First-principles data

compound; symmetry; method; result
Sc2V2O7; Fd-3m; r²SCAN; net magnetization 0.2 Bohr magnetons per atom
PbCu8Si3Se12; P1; r²SCANh; formation enthalpy -0.4 eV atom⁻¹
MnSi2(P2O7)3; P2_1/c; r²SCAN+U; formation enthalpy -2.5 eV atom⁻¹
CuP2O6; C2/c; r²SCAN+U+rVV10; "density ρ 3.51 g/cm³; signed distance to the hull of all other phases (positive above) -26 meV atom⁻¹"